Relaxed structures from a DFT study of Pd on Ir's site at the 1/2⟨110⟩ edge dislocation in Ir (Fm-3m)

They can include metastable forms and reference structures, such as a clean host or a free molecule. Learned potentials proposed many of the starting structures, and made any amorphous part.

The defect in the dipole's cell (Ir743Pd), relaxed in PBEsol with the first 502 atoms held:
744
Lattice="42.242 0 0 0.0701 26.5451 2.3458 0 0 9.383" pbc="T T T"
Ir 19.674 1.133 0.743
Ir 16.853 1.278 0.72
Ir 14.026 1.4 0.69
Ir 28.224 7.383 0.734
Ir 30.926 7.353 0.733
Ir 33.63 7.372 0.733
Ir 36.332 7.435 0.734
Ir 25.526 7.457 0.736
Ir 39.026 7.532 0.736
Ir 22.84 7.565 0.741
Ir 41.702 7.654 0.747
Ir 30.897 0.72 0.81
Ir 33.708 0.748 0.805
Ir 28.086 0.762 0.802
Ir 36.507 0.834 0.788
Ir 25.286 0.861 0.784
Ir 22.484 0.992 0.763
Ir 39.303 0.955 0.769
Ir 42.103 1.085 0.75
Ir 20.177 7.7 0.76
Ir 2.107 7.796 0.775
Ir 17.555 7.863 0.803
Ir 4.707 7.96 0.83
Ir 7.276 8.044 0.896
Ir 9.841 8.022 0.949
Ir 12.414 8.031 0.931
Ir 14.977 8.009 0.867
Ir 6.8 3.602 1.431
Ir 9.733 3.622 1.377
Ir 12.665 3.618 1.392
Ir 26.747 3.003 1.547
Ir 23.969 3.109 1.533
Ir 37.836 3.08 1.538
Ir 21.181 3.238 1.515
Ir 40.616 3.198 1.523
Ir 1.162 3.329 1.503
Ir 18.383 3.382 1.49
Ir 3.962 3.468 1.474
Ir 15.565 3.534 1.456
Ir 26.924 9.634 1.507
Ir 29.598 9.582 1.502
Ir 32.273 9.576 1.502
Ir 34.949 9.616 1.505
Ir 24.257 9.728 1.515
Ir 37.622 9.698 1.511
Ir 40.283 9.813 1.522
Ir 0.686 9.95 1.541
Ir 21.604 9.854 1.529
Ir 32.251 16.246 1.454
Ir 27.051 16.293 1.478
Ir 29.657 16.252 1.456
Ir 34.857 16.272 1.474
Ir 24.436 16.409 1.514
Ir 37.472 16.372 1.509
Ir 21.813 16.566 1.547
Ir 29.52 2.937 1.554
Ir 32.292 2.931 1.555
Ir 35.063 2.984 1.55
Ir 18.97 10.005 1.554
Ir 13.737 10.248 1.623
Ir 16.351 10.158 1.589
Ir 19.172 16.71 1.567
Ir 8.284 5.759 2.011
Ir 11.192 5.761 1.983
Ir 14.15 5.728 2.069
Ir 30.959 18.503 2.138
Ir 17.116 5.632 2.23
Ir 5.264 5.703 2.182
Ir 25.824 18.547 2.247
Ir 28.391 18.484 2.179
Ir 33.528 18.474 2.174
Ir 36.094 18.517 2.24
Ir 30.916 5.138 2.314
Ir 25.435 5.249 2.306
Ir 28.178 5.171 2.312
Ir 33.652 5.159 2.313
Ir 36.393 5.227 2.308
Ir 39.138 5.327 2.3
Ir 22.684 5.359 2.296
Ir 41.892 5.447 2.288
Ir 19.923 5.49 2.277
Ir 2.424 5.579 2.26
Ir 28.289 11.823 2.272
Ir 30.942 11.795 2.265
Ir 33.597 11.81 2.27
Ir 25.635 11.898 2.285
Ir 36.253 11.873 2.282
Ir 22.99 12.017 2.301
Ir 38.904 11.98 2.296
Ir 20.355 12.164 2.323
Ir 23.235 18.714 2.306
Ir 20.597 18.867 2.339
Ir 21.048 25.434 2.341
Ir 18.241 25.573 2.321
Ir 17.726 12.317 2.352
Ir 29.523 25.076 2.418
Ir 32.396 25.071 2.42
Ir 35.229 25.132 2.395
Ir 26.69 25.154 2.39
Ir 23.864 25.29 2.364
Ir 38.052 25.254 2.368
Ir 29.635 14.025 3.025
Ir 32.262 14.019 3.023
Ir 27.004 14.073 3.048
Ir 34.894 14.053 3.044
Ir 26.686 0.806 3.139
Ir 35.109 0.785 3.143
Ir 23.885 0.924 3.119
Ir 37.904 0.892 3.124
Ir 40.702 1.019 3.105
Ir 21.08 1.062 3.099
Ir 18.266 1.205 3.077
Ir 15.44 1.345 3.052
Ir 26.874 7.415 3.08
Ir 29.575 7.362 3.079
Ir 32.278 7.357 3.079
Ir 34.981 7.399 3.079
Ir 24.181 7.507 3.083
Ir 37.68 7.48 3.08
Ir 21.505 7.63 3.094
Ir 40.367 7.59 3.086
Ir 0.788 7.722 3.104
Ir 18.86 7.777 3.123
Ir 3.413 7.877 3.145
Ir 37.529 14.145 3.074
Ir 24.372 14.179 3.08
Ir 21.742 14.33 3.109
Ir 19.109 14.479 3.132
Ir 19.435 21.139 3.143
Ir 29.49 0.733 3.153
Ir 32.305 0.725 3.155
Ir 16.264 7.949 3.179
Ir 5.994 8.019 3.209
Ir 13.695 8.034 3.247
Ir 36.879 20.834 3.233
Ir 25.017 20.865 3.222
Ir 22.2 21.005 3.166
Ir 8.557 8.041 3.273
Ir 11.129 8.018 3.297
Ir 28.017 20.781 3.396
Ir 33.872 20.767 3.407
Ir 30.95 20.757 3.455
Ir 8.262 3.624 3.741
Ir 11.193 3.619 3.722
Ir 19.783 3.308 3.849
Ir 2.56 3.398 3.836
Ir 5.374 3.54 3.803
Ir 16.979 3.456 3.82
Ir 14.134 3.597 3.773
Ir 28.261 9.602 3.85
Ir 30.936 9.573 3.847
Ir 33.611 9.59 3.849
Ir 30.954 16.247 3.798
Ir 25.744 16.341 3.842
Ir 28.356 16.264 3.81
Ir 33.552 16.252 3.807
Ir 36.164 16.313 3.837
Ir 30.906 2.926 3.9
Ir 28.134 2.964 3.897
Ir 33.677 2.951 3.899
Ir 36.449 3.028 3.89
Ir 25.36 3.052 3.886
Ir 39.225 3.137 3.877
Ir 22.576 3.172 3.871
Ir 42.009 3.262 3.859
Ir 25.59 9.676 3.856
Ir 36.286 9.652 3.853
Ir 22.928 9.787 3.867
Ir 38.954 9.752 3.861
Ir 20.285 9.927 3.886
Ir 41.608 9.879 3.876
Ir 17.659 10.085 3.916
Ir 38.783 16.446 3.872
Ir 23.126 16.487 3.878
Ir 20.495 16.641 3.904
Ir 17.845 16.773 3.92
Ir 20.944 23.258 3.926
Ir 18.154 23.39 3.906
Ir 15.043 10.213 3.953
Ir 35.338 22.936 3.996
Ir 26.57 22.961 3.989
Ir 23.743 23.113 3.952
Ir 38.165 23.075 3.957
Ir 29.488 22.9 4.053
Ir 32.415 22.896 4.056
Ir 9.744 5.763 4.33
Ir 6.777 5.737 4.43
Ir 12.648 5.752 4.35
Ir 15.676 5.691 4.517
Ir 29.673 18.494 4.498
Ir 32.246 18.492 4.493
Ir 24.061 5.301 4.647
Ir 37.765 5.274 4.65
Ir 21.305 5.423 4.634
Ir 40.514 5.385 4.641
Ir 1.031 5.513 4.623
Ir 3.833 5.646 4.58
Ir 18.526 5.561 4.604
Ir 29.616 11.803 4.613
Ir 32.269 11.797 4.612
Ir 34.925 11.836 4.621
Ir 26.962 11.855 4.624
Ir 37.58 11.921 4.634
Ir 24.311 11.953 4.638
Ir 27.109 18.498 4.558
Ir 34.81 18.48 4.551
Ir 24.535 18.626 4.624
Ir 37.382 18.587 4.618
Ir 29.547 5.148 4.66
Ir 32.284 5.142 4.66
Ir 26.807 5.205 4.655
Ir 35.022 5.188 4.657
Ir 40.225 12.045 4.651
Ir 21.671 12.089 4.657
Ir 19.04 12.241 4.683
Ir 16.41 12.382 4.713
Ir 21.922 18.794 4.672
Ir 19.265 18.933 4.693
Ir 25.277 25.217 4.721
Ir 36.641 25.188 4.726
Ir 39.46 25.323 4.703
Ir 22.454 25.363 4.698
Ir 19.644 25.504 4.677
Ir 16.84 25.638 4.656
Ir 28.104 25.104 4.752
Ir 30.959 25.069 4.769
Ir 33.817 25.09 4.755
Ir 19.675 1.132 5.434
Ir 42.103 1.085 5.442
Ir 16.853 1.279 5.411
Ir 14.027 1.4 5.381
Ir 28.224 7.383 5.425
Ir 30.926 7.353 5.424
Ir 33.63 7.372 5.425
Ir 36.332 7.435 5.425
Ir 25.526 7.457 5.427
Ir 39.026 7.532 5.428
Ir 22.84 7.565 5.433
Ir 41.702 7.653 5.439
Ir 28.32 14.043 5.38
Ir 30.949 14.017 5.367
Ir 33.577 14.03 5.377
Ir 25.687 14.118 5.41
Ir 36.212 14.091 5.404
Ir 38.845 14.211 5.434
Ir 23.057 14.252 5.441
Ir 30.897 0.719 5.501
Ir 33.708 0.748 5.496
Ir 28.086 0.762 5.494
Ir 36.507 0.834 5.479
Ir 25.286 0.861 5.475
Ir 22.484 0.992 5.455
Ir 39.303 0.955 5.46
Ir 20.177 7.7 5.451
Ir 2.107 7.796 5.467
Ir 17.555 7.863 5.494
Ir 4.706 7.96 5.521
Ir 20.427 14.406 5.467
Ir 17.789 14.546 5.487
Ir 23.603 20.935 5.532
Ir 38.296 20.897 5.538
Ir 20.814 21.075 5.497
Ir 18.057 21.2 5.483
Ir 7.276 8.044 5.588
Ir 9.841 8.022 5.641
Ir 12.414 8.031 5.622
Ir 14.977 8.009 5.559
Ir 26.485 20.814 5.643
Ir 35.393 20.793 5.664
Ir 29.5 20.763 5.789
Ir 32.4 20.757 5.793
Ir 15.564 3.534 6.148
Ir 6.8 3.602 6.122
Ir 9.733 3.622 6.068
Ir 12.665 3.618 6.084
Ir 32.252 16.246 6.146
Ir 29.657 16.252 6.147
Ir 29.52 2.937 6.245
Ir 32.292 2.931 6.246
Ir 26.747 3.003 6.238
Ir 35.063 2.984 6.241
Ir 23.969 3.109 6.225
Ir 37.836 3.08 6.229
Ir 21.181 3.238 6.207
Ir 40.616 3.198 6.214
Ir 1.162 3.329 6.194
Ir 18.384 3.381 6.181
Ir 3.962 3.468 6.166
Ir 26.924 9.634 6.198
Ir 29.598 9.582 6.194
Ir 32.273 9.576 6.193
Ir 34.949 9.616 6.197
Ir 24.257 9.728 6.206
Ir 37.622 9.698 6.203
Ir 40.283 9.813 6.213
Ir 0.686 9.95 6.232
Ir 21.604 9.854 6.221
Ir 18.97 10.005 6.245
Ir 27.051 16.293 6.17
Ir 34.857 16.272 6.165
Ir 24.436 16.409 6.206
Ir 37.472 16.372 6.201
Ir 21.813 16.566 6.238
Ir 13.737 10.248 6.314
Ir 16.351 10.158 6.28
Ir 19.172 16.71 6.259
Ir 25.15 23.037 6.315
Ir 36.757 23.004 6.319
Ir 22.343 23.187 6.283
Ir 19.548 23.326 6.261
Ir 28.011 22.911 6.367
Ir 30.954 22.9 6.408
Ir 33.889 22.899 6.375
Ir 8.284 5.759 6.702
Ir 11.192 5.761 6.675
Ir 14.15 5.728 6.76
Ir 30.959 18.503 6.829
Ir 17.116 5.632 6.922
Ir 5.264 5.703 6.873
Ir 25.824 18.547 6.938
Ir 28.391 18.484 6.871
Ir 33.528 18.475 6.865
Ir 36.094 18.518 6.931
Ir 30.916 5.138 7.006
Ir 25.435 5.249 6.998
Ir 28.178 5.17 7.004
Ir 33.652 5.159 7.005
Ir 36.393 5.227 7
Ir 39.138 5.327 6.992
Ir 22.684 5.359 6.987
Ir 41.892 5.447 6.98
Ir 19.923 5.49 6.968
Ir 2.424 5.579 6.952
Ir 28.289 11.823 6.963
Ir 30.942 11.795 6.957
Ir 33.597 11.81 6.962
Ir 25.635 11.898 6.976
Ir 36.253 11.873 6.973
Ir 22.99 12.017 6.993
Ir 38.904 11.98 6.988
Ir 20.355 12.164 7.015
Ir 17.726 12.317 7.043
Ir 23.235 18.714 6.997
Ir 20.597 18.867 7.031
Ir 21.048 25.434 7.033
Ir 18.241 25.573 7.013
Ir 29.523 25.076 7.109
Ir 32.396 25.071 7.111
Ir 35.229 25.132 7.087
Ir 26.691 25.154 7.082
Ir 23.864 25.29 7.055
Ir 38.052 25.254 7.06
Ir 15.44 1.345 7.743
Ir 29.635 14.025 7.717
Ir 32.262 14.019 7.715
Ir 27.004 14.073 7.74
Ir 34.894 14.053 7.735
Ir 29.49 0.733 7.845
Ir 32.305 0.726 7.846
Ir 26.686 0.806 7.831
Ir 35.109 0.785 7.834
Ir 23.885 0.924 7.811
Ir 37.904 0.892 7.816
Ir 40.702 1.019 7.797
Ir 21.08 1.062 7.791
Ir 18.266 1.205 7.769
Ir 26.874 7.415 7.772
Ir 29.575 7.362 7.77
Ir 32.278 7.357 7.77
Ir 34.981 7.399 7.771
Ir 24.181 7.507 7.775
Ir 37.68 7.48 7.772
Ir 21.505 7.63 7.786
Ir 40.367 7.59 7.777
Ir 0.788 7.722 7.796
Ir 18.86 7.777 7.815
Ir 3.413 7.877 7.837
Ir 37.529 14.145 7.766
Ir 24.372 14.179 7.771
Ir 21.742 14.33 7.801
Ir 19.109 14.479 7.824
Ir 19.435 21.139 7.835
Ir 16.264 7.949 7.87
Ir 5.994 8.019 7.9
Ir 13.695 8.034 7.938
Ir 36.879 20.834 7.925
Ir 25.017 20.865 7.913
Ir 22.2 21.005 7.857
Ir 8.558 8.041 7.964
Ir 11.129 8.018 7.988
Ir 28.017 20.781 8.088
Ir 30.95 20.757 8.147
Ir 33.872 20.767 8.099
Ir 8.262 3.625 8.433
Ir 11.194 3.619 8.413
Ir 19.783 3.308 8.541
Ir 2.56 3.398 8.527
Ir 5.374 3.54 8.494
Ir 16.979 3.456 8.511
Ir 14.134 3.597 8.465
Ir 28.261 9.602 8.542
Ir 30.935 9.573 8.539
Ir 33.611 9.59 8.54
Ir 25.59 9.676 8.547
Ir 36.286 9.652 8.545
Ir 30.954 16.247 8.49
Ir 25.744 16.341 8.533
Ir 28.356 16.264 8.501
Ir 33.552 16.252 8.499
Ir 36.164 16.312 8.528
Ir 30.906 2.926 8.592
Ir 28.134 2.964 8.589
Ir 33.677 2.951 8.591
Ir 36.449 3.028 8.582
Ir 25.359 3.052 8.578
Ir 39.225 3.137 8.568
Ir 22.576 3.172 8.562
Ir 42.009 3.262 8.551
Ir 22.928 9.787 8.558
Ir 38.954 9.752 8.553
Ir 20.285 9.927 8.577
Ir 41.608 9.879 8.567
Ir 17.659 10.085 8.608
Ir 15.043 10.213 8.644
Ir 38.783 16.446 8.564
Ir 23.126 16.487 8.569
Ir 20.495 16.641 8.596
Ir 17.845 16.773 8.612
Ir 23.743 23.113 8.644
Ir 38.165 23.075 8.649
Ir 20.944 23.258 8.617
Ir 18.154 23.39 8.598
Ir 29.487 22.9 8.744
Ir 32.415 22.896 8.747
Ir 35.338 22.936 8.687
Ir 26.57 22.961 8.68
Ir 9.744 5.764 9.022
Ir 12.648 5.752 9.041
Ir 6.776 5.737 9.122
Ir 15.676 5.691 9.209
Ir 27.109 18.498 9.25
Ir 29.673 18.494 9.189
Ir 32.246 18.492 9.185
Ir 34.81 18.48 9.243
Ir 26.807 5.205 9.347
Ir 35.022 5.188 9.348
Ir 24.061 5.301 9.339
Ir 37.765 5.274 9.342
Ir 21.305 5.423 9.326
Ir 40.515 5.385 9.332
Ir 1.031 5.513 9.315
Ir 3.833 5.646 9.271
Ir 18.526 5.561 9.295
Ir 29.616 11.803 9.304
Ir 32.269 11.797 9.303
Ir 34.925 11.836 9.313
Ir 26.962 11.855 9.315
Ir 37.58 11.921 9.326
Ir 24.311 11.953 9.33
Ir 40.225 12.045 9.342
Ir 21.671 12.089 9.349
Ir 24.535 18.626 9.316
Ir 37.382 18.586 9.31
Ir 16.84 25.638 9.348
Ir 29.547 5.148 9.351
Ir 32.284 5.142 9.352
Ir 19.04 12.241 9.374
Ir 16.41 12.382 9.404
Ir 21.922 18.794 9.363
Ir 19.265 18.933 9.385
Ir 28.104 25.105 9.444
Ir 33.817 25.09 9.447
Ir 25.277 25.217 9.413
Ir 36.641 25.188 9.417
Ir 39.46 25.323 9.395
Ir 22.454 25.363 9.389
Ir 19.644 25.504 9.369
Ir 30.959 25.069 9.461
Ir 28.32 14.043 10.071
Ir 30.949 14.017 10.059
Ir 33.577 14.03 10.068
Ir 25.687 14.118 10.101
Ir 36.212 14.091 10.096
Ir 38.845 14.211 10.126
Ir 23.057 14.252 10.132
Ir 20.427 14.406 10.159
Ir 17.789 14.546 10.179
Ir 23.603 20.935 10.224
Ir 38.296 20.897 10.23
Ir 20.814 21.075 10.189
Ir 18.057 21.2 10.175
Ir 26.485 20.814 10.335
Ir 35.392 20.793 10.356
Ir 29.5 20.763 10.481
Ir 32.401 20.757 10.484
Ir 25.15 23.037 11.006
Ir 36.757 23.004 11.011
Ir 22.343 23.187 10.975
Ir 19.548 23.326 10.952
Ir 28.011 22.911 11.059
Ir 30.954 22.9 11.099
Ir 33.889 22.899 11.067
Ir 2.667 1.22 0.731
Ir 5.489 1.353 0.706
Ir 8.315 1.44 0.677
Ir 11.181 1.449 0.669
Ir 40.096 16.522 1.542
Ir 3.313 10.1 1.57
Ir 5.931 10.223 1.606
Ir 8.541 10.27 1.632
Ir 11.137 10.272 1.637
Ir 0.491 16.663 1.564
Ir 3.146 16.787 1.577
Ir 16.514 16.828 1.58
Ir 5.81 16.863 1.58
Ir 8.5 16.921 1.585
Ir 11.171 16.946 1.589
Ir 13.845 16.908 1.585
Ir 41.544 12.114 2.315
Ir 1.936 12.26 2.339
Ir 38.679 18.672 2.3
Ir 41.316 18.822 2.337
Ir 40.864 25.39 2.347
Ir 1.423 25.523 2.328
Ir 4.22 25.65 2.309
Ir 7.017 25.75 2.291
Ir 15.44 25.697 2.3
Ir 9.824 25.8 2.281
Ir 12.638 25.779 2.284
Ir 4.569 12.393 2.368
Ir 15.094 12.433 2.383
Ir 7.204 12.475 2.398
Ir 9.835 12.501 2.415
Ir 12.462 12.49 2.41
Ir 1.74 18.95 2.353
Ir 17.927 18.994 2.352
Ir 4.41 19.054 2.356
Pd 7.129 19.133 2.358
Ir 15.231 19.092 2.356
Ir 9.851 19.167 2.358
Ir 12.533 19.152 2.357
Ir 6.901 1.406 3.035
Ir 12.613 1.438 3.023
Ir 9.742 1.45 3.015
Ir 1.262 1.153 3.087
Ir 4.077 1.289 3.065
Ir 40.161 14.284 3.102
Ir 0.554 14.43 3.126
Ir 3.196 14.561 3.144
Ir 16.466 14.605 3.149
Ir 0.224 21.095 3.147
Ir 2.978 21.212 3.135
Ir 5.713 21.32 3.132
Ir 13.94 21.339 3.125
Ir 16.682 21.254 3.132
Ir 8.476 21.386 3.128
Ir 11.202 21.381 3.123
Ir 5.848 14.658 3.158
Ir 8.505 14.713 3.168
Ir 11.159 14.724 3.172
Ir 13.812 14.688 3.163
Ir 39.701 20.963 3.17
Ir 2.001 10.024 3.9
Ir 4.622 10.17 3.934
Ir 41.413 16.594 3.9
Ir 1.818 16.729 3.918
Ir 4.487 16.843 3.923
Ir 7.155 16.897 3.944
Ir 12.506 16.933 3.934
Ir 15.18 16.873 3.929
Ir 9.826 16.951 3.931
Ir 40.962 23.214 3.93
Ir 1.505 23.343 3.911
Ir 4.288 23.456 3.895
Ir 7.058 23.549 3.884
Ir 15.375 23.502 3.892
Ir 9.828 23.591 3.881
Ir 12.603 23.577 3.883
Ir 7.237 10.257 3.968
Ir 9.84 10.274 3.984
Ir 12.435 10.265 3.979
Ir 5.618 25.705 4.646
Ir 14.04 25.745 4.637
Ir 8.419 25.783 4.631
Ir 11.228 25.795 4.626
Ir 0.62 12.188 4.672
Ir 3.252 12.332 4.699
Ir 5.886 12.442 4.729
Ir 13.777 12.469 4.744
Ir 39.991 18.75 4.668
Ir 0.4 18.889 4.693
Ir 3.082 19.007 4.705
Ir 16.582 19.047 4.7
Ir 5.768 19.096 4.718
Ir 13.887 19.127 4.704
Ir 8.489 19.154 4.718
Ir 11.183 19.166 4.708
Ir 42.266 25.458 4.683
Ir 2.826 25.584 4.663
Ir 8.521 12.494 4.755
Ir 11.148 12.502 4.761
Ir 2.668 1.22 5.421
Ir 5.489 1.352 5.398
Ir 8.314 1.439 5.368
Ir 11.181 1.449 5.36
Ir 41.478 14.357 5.46
Ir 1.874 14.498 5.481
Ir 4.521 14.617 5.497
Ir 7.177 14.696 5.508
Ir 9.832 14.725 5.517
Ir 12.486 14.712 5.514
Ir 15.14 14.652 5.502
Ir 41.088 21.03 5.501
Ir 1.603 21.155 5.485
Ir 4.35 21.264 5.476
Ir 7.094 21.338 5.462
Ir 15.31 21.301 5.474
Ir 9.834 21.382 5.467
Ir 12.57 21.367 5.469
Ir 40.095 16.521 6.233
Ir 16.764 23.45 6.245
Ir 5.673 23.508 6.235
Ir 13.988 23.544 6.232
Ir 8.444 23.578 6.227
Ir 11.217 23.593 6.229
Ir 3.313 10.1 6.262
Ir 5.931 10.223 6.298
Ir 8.54 10.271 6.325
Ir 11.136 10.272 6.33
Ir 0.492 16.664 6.255
Ir 3.148 16.786 6.268
Ir 16.514 16.827 6.271
Ir 5.818 16.88 6.279
Ir 8.494 16.935 6.282
Ir 11.17 16.944 6.28
Ir 13.844 16.909 6.277
Ir 39.564 23.146 6.288
Ir 0.115 23.28 6.266
Ir 2.896 23.403 6.25
Ir 41.545 12.115 7.007
Ir 1.936 12.261 7.031
Ir 38.68 18.672 6.992
Ir 41.313 18.822 7.029
Ir 1.737 18.95 7.044
Ir 17.926 18.994 7.044
Ir 4.431 19.057 7.048
Ir 7.128 19.132 7.049
Ir 15.234 19.092 7.048
Ir 9.829 19.166 7.049
Ir 12.537 19.152 7.049
Ir 40.863 25.39 7.038
Ir 1.424 25.523 7.019
Ir 4.22 25.648 7.001
Ir 7.017 25.746 6.985
Ir 15.441 25.697 6.992
Ir 9.824 25.799 6.973
Ir 12.638 25.78 6.975
Ir 4.569 12.394 7.059
Ir 15.094 12.433 7.075
Ir 7.204 12.48 7.087
Ir 9.835 12.502 7.106
Ir 12.462 12.49 7.101
Ir 6.901 1.405 7.728
Ir 12.611 1.437 7.714
Ir 9.741 1.451 7.706
Ir 1.263 1.153 7.778
Ir 4.078 1.289 7.756
Ir 40.161 14.284 7.793
Ir 0.554 14.429 7.817
Ir 3.195 14.56 7.834
Ir 16.466 14.605 7.841
Ir 5.848 14.66 7.85
Ir 0.226 21.095 7.838
Ir 2.978 21.212 7.828
Ir 5.723 21.308 7.817
Ir 13.938 21.339 7.817
Ir 16.683 21.254 7.824
Ir 8.464 21.37 7.812
Ir 11.201 21.381 7.815
Ir 8.505 14.715 7.861
Ir 11.16 14.723 7.862
Ir 13.813 14.687 7.855
Ir 39.7 20.964 7.862
Ir 2.001 10.023 8.591
Ir 4.622 10.171 8.625
Ir 41.412 16.594 8.591
Ir 1.818 16.728 8.609
Ir 4.481 16.838 8.619
Ir 7.156 16.919 8.631
Ir 9.833 16.946 8.628
Ir 12.507 16.933 8.625
Ir 15.18 16.873 8.62
Ir 40.962 23.214 8.622
Ir 1.507 23.343 8.602
Ir 4.285 23.459 8.588
Ir 7.058 23.546 8.578
Ir 15.375 23.502 8.583
Ir 9.83 23.593 8.573
Ir 12.601 23.576 8.574
Ir 7.238 10.256 8.659
Ir 9.84 10.275 8.675
Ir 12.436 10.264 8.67
Ir 5.619 25.705 9.336
Ir 14.04 25.745 9.328
Ir 8.419 25.783 9.321
Ir 11.232 25.798 9.319
Ir 0.62 12.187 9.364
Ir 3.254 12.336 9.392
Ir 5.887 12.441 9.42
Ir 8.52 12.493 9.445
Ir 13.777 12.468 9.436
Ir 39.991 18.75 9.36
Ir 0.4 18.889 9.383
Ir 3.082 19.006 9.388
Ir 16.582 19.047 9.392
Ir 5.768 19.098 9.38
Ir 13.887 19.127 9.393
Ir 8.489 19.156 9.38
Ir 11.183 19.165 9.391
Ir 42.266 25.457 9.375
Ir 2.823 25.587 9.356
Ir 11.147 12.505 9.453
Ir 7.095 21.36 10.149
Ir 41.478 14.358 10.152
Ir 1.873 14.496 10.172
Ir 4.523 14.619 10.188
Ir 7.177 14.691 10.201
Ir 9.831 14.728 10.209
Ir 12.487 14.711 10.205
Ir 15.14 14.652 10.193
Ir 41.089 21.03 10.192
Ir 1.603 21.155 10.177
Ir 4.359 21.258 10.172
Ir 15.31 21.301 10.165
Ir 9.825 21.376 10.163
Ir 12.569 21.366 10.16
Ir 2.897 23.402 10.94
Ir 16.764 23.45 10.936
Ir 5.673 23.51 10.928
Ir 13.988 23.544 10.923
Ir 8.444 23.58 10.919
Ir 11.215 23.593 10.919
Ir 39.565 23.146 10.979
Ir 0.115 23.28 10.957
